[rev-vdW-DF2] the reaction CHNH2* → NH2* + CH* on Si-terminated NbSi2(10-12) (remark: not checked against measurements; the surface itself rearranges): reaction energy with each species adsorbed separately = -1.33 eV
[rev-vdW-DF2//r²SCAN+rVV10] OH-terminated α-Al2O3(0001) with a bridging-OH coverage of 15.3 per nm², reaction O-AlMe2* + O3 → O-AlMe(CH2-OOOH)* (oxidant's insertion; following O-H* + AlMe3 → O-AlMe2* + CH4; the grafted Al is bonded to one O and one OH of the surface), 1.37 nm² surface cell (remark: not checked against measurements): product energy referenced to the separated reactants, at the energetically preferred site found = -2.36 eV
[HSE06-D3(BJ)//r²SCAN+rVV10 with a CCSD(T) cluster correction] otherwise H-covered Si(001) with a (2×1) reconstruction, reaction BH3(g) → BH2* + H* (dissociative adsorption) at the two atoms of one dimer (bare Si and bare Si), 2.36 nm² surface cell (remark: not checked against measurements): E(product) − E(separated reactants) = -2.11 eV
[rev-vdW-DF2] N2* → 2 N* on Si-terminated IrSi(011) (b < a < c setting) (remark: not checked against measurements): reaction energy with each species adsorbed separately = 1.53 eV
[optB88-vdW//rev-vdW-DF2] reaction Al(C2H5)(dmap)* → Al(C2H5)* + dmap* on Al-terminated θ-CuAl2(001), dmap: 1-dimethylamino-2-propoxide (remark: this method puts whole depositions too far uphill): reaction energy with each species adsorbed separately = 0.30 eV
[optB88-vdW//r²SCAN+rVV10] amorphous Si3N4 with 4.3 NH2 and 4.3 NH per nm², reaction N-H* + MoCp2H2 → N-MoH(C5H5)2* + H2 (MoCp2H2 = bis(cyclopentadienyl)dihydridomolybdenum), 1.16 nm² cell (remark: not checked against measurements; its edge-sharing tetrahedra may be unusually reactive; one patch of a glass that a learned potential made; the slab has a lower form): reaction energy with the products still adsorbed, referenced to the separated reactants = -0.24 eV, net reaction energy with reactants and products at infinite separation = -0.09 eV, reaction energy from the separated reactants to the separated products, with the surface annealed = -0.32 eV, reaction energy for desorption of the gaseous product = 0.15 eV
[r²SCAN+rVV10//rev-vdW-DF2] the reaction CCHCHCHCCC* → CCCHCHCCC* + H* on Mo(110) (remark: not checked against measurements): reaction energy with each species adsorbed separately = -0.63 eV
[optB88-vdW//r²SCAN+rVV10] amorphous TiO2 surface bearing 4.1 OH groups per nm², reaction Ru(tmm)(CO)3 → Ru(tmm)(CO)2* + CO (Ru(tmm)(CO)3 = tricarbonyl(trimethylenemethane)ruthenium) at a full inhibitor layer of acetylacetone (enol) (bound by Hacac + OH* → C5H7O2* + H2O; 2.0 per nm²), less one molecule per cell,, 1.46 nm² supercell (remark: not checked against measurements; one patch of a glass that a learned potential made): reaction energy with the products still adsorbed, referenced to the separated reactants = 0.21 eV, net reaction energy with reactants and products at infinite separation = 0.53 eV
[rev-vdW-DF2] formation of NiCl* and SiCl* from NiCl2* and Si* on Ni-terminated δ-Ni2Si(100), axes chosen so that b < a < c (remark: this method puts whole depositions too far uphill; the surface itself rearranges): reaction energy with each species adsorbed separately = 0.03 eV
[r²SCAN+rVV10//rev-vdW-DF2] elementary step AlHI2* → AlI2* + H* on the Al-terminated (110) surface of γ-TiAl (remark: this method puts whole depositions too far uphill; the slab's lower magnetic state isn't used): reaction energy with each species adsorbed separately = -0.49 eV
[r²SCAN on r²SCAN+rVV10 geometries] H-free amorphous silicon oxycarbide with 9 at.% C (Si42C10O64 model), reaction Si-O + HF → Si-F + H-O of one molecule with one Si-O bond, site selected for a low-energy activated complex, Si–O distance 1.7 Å, first shell of 3 O and 1 C for the attacked Si and 2 Si for the leaving O, Si–O–Si = 125° (remark: the same calculation in r2SCAN+rVV10 missed its lab check on reaction energies; the glass is a bond-switching model): product-state energy with the free molecule plus empty glass as the zero of energy (negative = more stable) = -1.75 eV
[rev-vdW-DF2 on r²SCAN+rVV10 geometries] vitreous Zn2SiO4, reaction Si-O + H2O → Si-OH + H-O of one molecule with one Si-O bond, attack at Si with 4 O nearest neighbors, breaking a typical 1.62 Å bond to O, which has 1 Si and 2 Zn neighbors and bond angles of 120° and 141° with that bond (remark: the same calculation in r2SCAN+rVV10 missed its lab check on reaction energies; a learned potential made the glass; other bonds change too; the search is unsure in glasses with a metal; the attacked bond doesn't fully break): product-state energy with the free molecule plus empty glass as the zero of energy (negative = more stable) = 0.58 eV
[rev-vdW-DF2] cyclo[CH(SiI3)CHCHCHCH]* → cyclo[CH(SiI2)CHCHCHCH]* + I* on Ru/Si-terminated CsCl-type RuSi(110) (remark: not checked against measurements): reaction energy with each species adsorbed separately = -2.04 eV
[optB88-vdW//rev-vdW-DF2] cleavage of hydrogen from surface-bound N(CH3)2, with CH3NCH2 and H both staying adsorbed, on NiSi2(111) terminated by silicon (remark: not checked against measurements): reaction energy with each species adsorbed separately = 0.56 eV
[r²SCAN+rVV10] amorphous HfO2 with 6.7 OH per nm², reaction O-H* + Hf(NMe2)4 → O-Hf(NMe2)3* + HNMe2 (Hf(NMe2)4 = tetrakis(dimethylamido)hafnium) at a full inhibitor layer of butylamine (bound by BuNH2 + OH* → C4H10N* + H2O; 4.2 per nm²), 1.19 nm² cell (remark: not checked against measurements; a surface atom is drawn up, over an unknown barrier; one patch of a glass that a learned potential made): reaction energy with the products still adsorbed, referenced to the separated reactants = 1.02 eV, net reaction energy with reactants and products at infinite separation = 1.06 eV
[optB88-vdW//rev-vdW-DF2] CH3CNCH2* → CH2CNCH2* + H* on Ni/Si-terminated NiSi(111) (remark: not checked against measurements; the surface itself rearranges): reaction energy with each species adsorbed separately = -0.09 eV
[r²SCAN+rVV10] TiN(111), with a full layer of O in the places of the next N, and H on one O in three, carrying the product of O-H* + RuO4 → O* and (RuO4·H)*, reaction RuO3(OH)* + H2 → (RuO3(OH)·H2)* (with its H-H bond parted), 0.93 nm² cell (remark: not checked against measurements; a structure isn't fully relaxed; other bonds change too; the path runs on past a lower product; the reference surface relaxed to a lower form): ΔEr for forming the adsorbed products from the non-interacting reactants, with the surface annealed = -1.50 eV
[PBE0-D3(BJ) on r²SCAN+rVV10 geometries] organosilicate glass (SiCOH) with CH3/Si = 1 (Si22C22O33H66 model), reaction Si-CH3 + HF → Si-F + CH4 of one molecule with one Si-CH3 bond, averaged over 3 representative bonds (remark: the same calculation in r2SCAN+rVV10 missed its lab check on reaction energies; the glass is a bond-switching model): E(reacted glass) + E(gas-phase by-product) − E(pristine glass) − E(gas-phase reactant) = -1.44 eV
[rev-vdW-DF2] cyclo[C(CHC)CCHCHCH](ads) → CCHCHCHCCHC(ads) on Rh(211) (remark: not checked against measurements): reaction energy with each species adsorbed separately = -0.22 eV
[r²SCAN+rVV10//rev-vdW-DF2] reaction Ru(cymene)* + O* → Ru* + cyclo[C(CH(CH3)2)CH(O)CHC(CH3)CHCH]* on Ru(0001), cymene: p-cymene (remark: this method puts whole depositions too far uphill): reaction energy with each species adsorbed separately = 1.14 eV
[r²SCAN+rVV10//rev-vdW-DF2] SiFN(CH3)2(a) → N(CH3)2(a) + SiF(a) at the Si-terminated TaSi2(10-12) surface (remark: not checked against measurements): reaction energy with each species adsorbed separately = -0.22 eV
[ωB97M-V//r²SCAN+rVV10] GaN(0001) with 3/4 ML OH and 1/4 ML H2O on the top-layer Ga atoms, reaction OH* + aniline → NHPh* + H2O, 1.05 nm² supercell (remark: not checked against measurements; other bonds change too; the polar slab has an unscreened field; the slab has a lower form): reaction energy with the products still adsorbed, referenced to the separated reactants = -0.23 eV, net reaction energy with reactants and products at infinite separation = 0.48 eV, reaction energy for desorption of the gaseous product = 0.70 eV
[optB88-vdW//rev-vdW-DF2] the reaction Ti(Cp)* → Ti(cyclo[CCHCHCHCH])* + H* on Si-terminated C49-TiSi2(021) (axes a < c < b) (remark: this method puts whole depositions too far uphill): reaction energy with each species adsorbed separately = 0.38 eV
[RPBE//rev-vdW-DF2] reaction Al(CH3)2(Cp)* → Al(CH3)(Cp)* + CH3* on Al/Co-terminated CoAl(110) (remark: this method puts whole depositions too far uphill): reaction energy with each species adsorbed separately = -1.49 eV
[r²SCAN+rVV10//rev-vdW-DF2] the reaction Ta(CH3O)(NH3)* → Ta(CH3O)* + NH3* on N-terminated ε-TaN(10-11) (remark: this method puts whole depositions too far uphill): reaction energy with each species adsorbed separately = -0.45 eV
[r²SCAN on r²SCAN+rVV10 geometries] fluorosilicate glass (SiOF) with 7% F (modelled as Si36F8O68), reaction Si-O + H2O → Si-OH + H-O of one molecule with one Si-O bond, at one 1.63 Å bond picked for a low transition state and for a low product, with the attacked Si bonded to 4 O, and the leaving O to 2 Si at an angle of 123° to the bond (remark: the same calculation in r2SCAN+rVV10 missed its lab check on reaction energies; the glass is a bond-switching model): product-state energy with the free molecule plus empty glass as the zero of energy (negative = more stable) = -0.28 eV
[optB88-vdW//rev-vdW-DF2] the reaction Mo((CH3)3CN)2(N(CH3)2)2(NH)* → Mo((CH3)3CN)2(HN(CH3)2)(N(CH3)2)N* on Mo/N-terminated β-Mo2N(001) (remark: this method puts whole depositions too far uphill): reaction energy with each species adsorbed separately = 0.11 eV
[r²SCAN+rVV10//rev-vdW-DF2] H-transfer step from adsorbed CH3NC to the Cu(111) surface, CH3NC* → CH2NC* + H* (remark: not checked against measurements): reaction energy with each species adsorbed separately = 0.75 eV
[ωB97M-V//r²SCAN+rVV10] dried amorphous SiO2, with strained, exposed Si and 1.4 free OH per nm², reaction [C4H9S]* + Hf(NMe2)4 → NMe2* + [C4H9S]Hf(NMe2)3 (Hf(NMe2)4 = tetrakis(dimethylamido)hafnium) at a full inhibitor layer of butanethiol (bound by BuSH → C4H9S* + H*; 0.7 per nm²), 1.45 nm² cell (remark: not checked against measurements; one patch of a glass that a learned potential made; the slab has a lower form): reaction energy with the products still adsorbed, referenced to the separated reactants = -1.21 eV
[rev-vdW-DF2] dissociation of adsorbed CH2NH into CH2N* and H* on Si-terminated t-MoSi2(112) (tetragonal) (remark: not checked against measurements): reaction energy with each species adsorbed separately = -0.18 eV
[optB88-vdW//rev-vdW-DF2] elementary step SiH2I2* → SiHI2* + H* on the Si-terminated (011) surface of PtSi (axes b < a < c) (remark: not checked against measurements): reaction energy with each species adsorbed separately = -1.33 eV
[optB88-vdW//rev-vdW-DF2] SiBrCH3(ads) → CH3(ads) + SiBr(ads) on TiSi(210) (Si termination, cell axes b < c < a) (remark: not checked against measurements): reaction energy with each species adsorbed separately = 0.70 eV